Formula	Symmetry	Functional	D(E) averaged from about 0.2 eV below to about 0.2 eV above E$_F$ [states/eV per atom]	Average electron speed at the Fermi level [10⁵ m/s]
InBAsSb	Pmm2	PBEsol	0.469	6.428